First-principles data

We ran DFT (r2SCAN) on a (01-12)-oriented surface of CaAl2C2 (calcium aluminum carbide) (space group P-3m1) and found that its surface energy γ is 1.57 J/m². When the (001) surface of BaVO3Cl (space group Pnma) is calculated with r²SCAN+rVV10, the surface energy γ is 0.47 J/m².